Simulation summary

Hf2MoRu3Si3 (Amm2) by DFT (r2SCAN) => density 10.38 g/cm³, mean distance to the nearest neighbour 2.521 Å, lattice constant a 3.678 Å, lattice constant b 10.96 Å, lattice constant c 6.673 Å, mean distance from the Hf site to its 11 nearest neighbours 2.838 Å
InGaScSb3 (I4mm, No. 107) by DFT-PBE => density 5.998 g/cm³, mean distance to the nearest neighbour 2.894 Å, lattice constant a 4.043 Å, lattice constant c 20.15 Å, mean distance from the Sb site to its 5 nearest neighbours 2.948 Å
TaAlF5 (Immm) by PBE+D3(BJ) => density 5.306 g/cm³, mean distance to the nearest neighbour 1.835 Å, lattice constant a 3.393 Å, lattice constant b 7.153 Å, lattice constant c 7.812 Å, mean distance from the Al site to its 2 nearest neighbours 1.696 Å
AgZn (P4/mmm, No. 123) by DFT-PBE => density 8.907 g/cm³, mean distance to the nearest neighbour 2.758 Å, shortest distance from Ag to another atom 2.758 Å
MgZrAgTl (F-43m) by DFT-PBE => density 8.376 g/cm³, mean distance to the nearest neighbour 3.020 Å, lattice constant a 6.974 Å, mean distance from the Zr site to its 8 nearest neighbours 3.020 Å
Sn3MoS2Se6 (P3m1, No. 156) by rev-vdW-DF2 => density 5.910 g/cm³, mean distance to the nearest neighbour 2.682 Å, lattice constant a 3.628 Å, lattice constant c 24.40 Å, mean distance from the Sn site to its 6 nearest neighbours 2.733 Å
ordered Na0.5Li0.5S (P-6m2, No. 187) by DFT-PBE => density 1.974 g/cm³, mean distance to the nearest neighbour 2.472 Å, lattice constant a 4.269 Å, lattice constant c 20.05 Å
Ga2CO (P3m1, No. 156) by DFT-PBEsol => density 5.639 g/cm³, mean distance to the nearest neighbour 1.969 Å, lattice constant a 3.301 Å, lattice constant c 5.224 Å, mean distance from the Ga site to its 4 nearest neighbours 2.006 Å